{"formula": "monoclinic HfO2", "sg": "P2_1/c", "case": "substitutional Co on the Hf site, lowest formation energy configuration for each q", "xc": "DD-r2SCAN", "remark": "the supercell may bias an open shell's anisotropy; not checked against measurements", "slope of the formation energy with tensile biaxial strain in the (001) plane (charge -2, Fermi level at the valence band top) [meV/%]": -60, "slope of the formation energy with tensile strain under uniaxial stress along [100] (charge -2, Fermi level at the valence band top) [meV/%]": -101}
{"formula": "bixbyite In2O3", "sg": "Ia-3", "case": "interstitial N, in its lowest form at each charge", "xc": "DD-r2SCAN", "remark": "the supercell may bias an open shell's anisotropy; not checked against measurements", "slope of the formation energy with tensile biaxial strain in the (001) plane (charge +2, Fermi level at the valence band top, minimum over orientations) [meV/%]": -237, "slope of the formation energy with tensile biaxial strain in the (001) plane (charge +2, Fermi level at the valence band top, maximum over orientations) [meV/%]": -37, "slope of the formation energy with tensile strain under uniaxial stress along [110] (charge +2, Fermi level at the valence band top, minimum over orientations) [meV/%]": -92, "slope of the formation energy with tensile strain under uniaxial stress along [110] (charge +2, Fermi level at the valence band top, maximum over orientations) [meV/%]": 17}
{"formula": "HfZrO4", "sg": "Pc", "case": "C on O's site next to F on O's site, an ordered alloy, in its lowest form at each charge", "xc": "hybrid DFT (HSE06)", "remark": "the supercell may bias an open shell's anisotropy; not checked against measurements", "slope of the formation energy with tensile biaxial strain in the (001) plane (charge -2, Fermi level at the valence band top) [meV/%]": -124, "slope of the formation energy with tensile strain under uniaxial stress along [100] (charge -2, Fermi level at the valence band top) [meV/%]": 30}
{"formula": "corundum (Al2O3)", "case": "Pt interstitial defect, lowest formation energy configuration for each q", "xc": "DFT (r2SCAN)", "remark": "the supercell may bias an open shell's anisotropy; not checked against measurements", "slope of the formation energy with tensile biaxial strain in the (001) plane (charge +1, Fermi level at the valence band top) [meV/%]": -411, "slope of the formation energy with tensile strain under uniaxial stress along [100] (charge +1, Fermi level at the valence band top, minimum over orientations) [meV/%]": -153, "slope of the formation energy with tensile strain under uniaxial stress along [100] (charge +1, Fermi level at the valence band top, maximum over orientations) [meV/%]": -136}